DFT results

crystal & space group & case & functional & remark & result \\
\hline
InB3N4 & Amm2 & - & PET-OMat-S (machine-learned potential) & - & modulus of rigidity (Hill average) 72.86 GPa; Hill Young's modulus E$_H$ 191.2 GPa; Poisson's ratio (Voigt–Reuss–Hill average) 0.312; isotropic aggregate V$_P$ 7.967 km/s; S-wave velocity of the polycrystalline material 4.165 km/s; θ$_D$ from the mean sound velocity 642.9 K \\
barium cadmium tungsten oxide Ba2CdWO6 & No. 225 & on the lattice of Ba2ZnWO6 & r2SCAN & - & modulus of rigidity (Hill average) 81.41 GPa; Hill Young's modulus E$_H$ 215.7 GPa; single-crystal elastic constant C11 349.1 GPa; single-crystal elastic constant C12 133.3 GPa; single-crystal elastic constant C44 67.35 GPa \\
WRuNi$_2$Ge$_2$ & P4mm & - & PET-OMat-S (machine-learned potential) & - & modulus of rigidity (Hill average) 38.63 GPa; Hill Young's modulus E$_H$ 109.0 GPa; single-crystal elastic constant C11 215.0 GPa; single-crystal elastic constant C12 205.2 GPa; single-crystal elastic constant C13 171.8 GPa; single-crystal elastic constant C33 310.6 GPa \\
CsSbSeTe & R3m & - & PET-OMAD-S (machine-learned potential) & - & modulus of rigidity (Hill average) 15.23 GPa; Hill Young's modulus E$_H$ 39.21 GPa; single-crystal elastic constant C11 49.97 GPa; single-crystal elastic constant C12 17.83 GPa; single-crystal elastic constant C13 21.55 GPa; single-crystal elastic constant C33 55.57 GPa \\
Pb$_3$GeO & Pm$\bar{3}$m & - & MACE-MPA-0 (machine-learned potential) & - & modulus of rigidity (Hill average) 15.76 GPa; Hill Young's modulus E$_H$ 43.98 GPa; single-crystal elastic constant C11 106.8 GPa; single-crystal elastic constant C12 52.02 GPa; single-crystal elastic constant C44 10.70 GPa; Poisson's ratio (Voigt–Reuss–Hill average) 0.396 \\
CeFe3B2 & P6/mmm & - & PET-OMat-S (machine-learned potential) & - & modulus of rigidity (Hill average) 100.5 GPa; Hill Young's modulus E$_H$ 257.8 GPa; single-crystal elastic constant C11 328.1 GPa; single-crystal elastic constant C12 141.0 GPa; single-crystal elastic constant C13 127.2 GPa; single-crystal elastic constant C33 337.1 GPa \\
Cs$_3$ReO$_4$ & I$\bar{4}$2m & - & MACE-MPA-0+D3(BJ) (machine-learned potential) & doubtful: it relaxed to a cell whose proportions differ from the given one's by over 8% & modulus of rigidity (Hill average) 8.33 GPa; Hill Young's modulus E$_H$ 22.86 GPa; single-crystal elastic constant C11 61.54 GPa; single-crystal elastic constant C12 25.34 GPa; single-crystal elastic constant C13 23.43 GPa; single-crystal elastic constant C33 27.57 GPa \\
Fe$_7$Si & I4/mmm & - & r2SCAN & doubtful & modulus of rigidity (Hill average) 71.21 GPa; Hill Young's modulus E$_H$ 187.4 GPa; single-crystal elastic constant C11 307.0 GPa; single-crystal elastic constant C12 59.84 GPa; single-crystal elastic constant C13 144.4 GPa; single-crystal elastic constant C33 213.7 GPa \\
La2NiCuGe2 & P-6m2 & - & MACE-MPA-0 (machine-learned potential) & - & modulus of rigidity (Hill average) 25.18 GPa; Hill Young's modulus E$_H$ 67.02 GPa; single-crystal elastic constant C11 110.6 GPa; single-crystal elastic constant C12 58.49 GPa; single-crystal elastic constant C13 46.05 GPa; single-crystal elastic constant C33 82.21 GPa \\
TiMo$_6$Cr & Cmmm & - & SevenNet-0 (machine-learned potential) & - & modulus of rigidity (Hill average) 28.20 GPa; Hill Young's modulus E$_H$ 81.19 GPa; Poisson's ratio (Voigt–Reuss–Hill average) 0.440; isotropic aggregate V$_P$ 5.373 km/s; S-wave velocity of the polycrystalline material 1.763 km/s; θ$_D$ from the mean sound velocity 239.8 K \\
CoSn & Pm$\bar{3}$m & constrained to the CoAl lattice & SevenNet-0 (machine-learned potential) & - & modulus of rigidity (Hill average) 132.1 GPa; Hill Young's modulus E$_H$ 358.9 GPa; single-crystal elastic constant C11 554.8 GPa; single-crystal elastic constant C12 354.8 GPa; single-crystal elastic constant C44 159.2 GPa; Poisson's ratio (Voigt–Reuss–Hill average) 0.358 \\
Mg$_5$ZnS$_4$Te$_2$ & P3m1 & - & PBEsol & - & modulus of rigidity (Hill average) 13.82 GPa; Hill Young's modulus E$_H$ 37.96 GPa; single-crystal elastic constant C11 71.74 GPa; single-crystal elastic constant C12 39.44 GPa; single-crystal elastic constant C13 36.97 GPa \\
MgZnInAl2 & I4mm & - & PET-OMAD-S (machine-learned potential) & - & modulus of rigidity (Hill average) 27.52 GPa; Hill Young's modulus E$_H$ 71.23 GPa; single-crystal elastic constant C11 96.87 GPa; single-crystal elastic constant C12 31.15 GPa; single-crystal elastic constant C13 36.40 GPa; single-crystal elastic constant C33 121.6 GPa \\
CuAlSTe & P1 & - & MACE-MPA-0 (machine-learned potential) & - & modulus of rigidity (Hill average) 20.76 GPa; Hill Young's modulus E$_H$ 55.17 GPa; highest zone-center phonon frequency of the computed cell 417.3 cm-1; ΔE vs. I212121 order 30.38 meV/atom; Poisson's ratio (Voigt–Reuss–Hill average) 0.329; isotropic aggregate V$_P$ 4.272 km/s \\
GaAl$_3$P$_3$As & P3m1 & - & r2SCAN & - & modulus of rigidity (Hill average) 49.99 GPa; Hill Young's modulus E$_H$ 125.6 GPa; single-crystal elastic constant C11 159.6 GPa; single-crystal elastic constant C12 56.64 GPa; single-crystal elastic constant C13 39.25 GPa \\
Pb$_2$MgSn$_3$S$_6$ & C2/m & - & PET-MAD-S 1.6 (machine-learned potential) & - & modulus of rigidity (Hill average) 17.49 GPa; Hill Young's modulus E$_H$ 45.09 GPa; Poisson's ratio (Voigt–Reuss–Hill average) 0.289; isotropic aggregate V$_P$ 3.283 km/s; S-wave velocity of the polycrystalline material 1.788 km/s; θ$_D$ from the mean sound velocity 203.2 K \\